First-principles data

compound  system  theory  remark  defect formation energy at the valence band maximum (q = +1) [eV]  defect formation energy at the valence band maximum (q = 0) [eV]  defect formation energy at the valence band maximum (q = -1) [eV]  defect formation energy at the valence band maximum (q = -2) [eV]  energy of defect formation with the Fermi level at the gap centre [eV]
hexagonal boron nitride  Ta replacing B, dopant-favourable growth limit, (Δμ_Ta, Δμ_B) = (-0.92, -0.88) eV with respect to the elements  r²SCAN+rVV10 with HSE06 band edges  not converged with the cell's size; not checked against measurements  3.12  6.20  10.64  15.87  5.88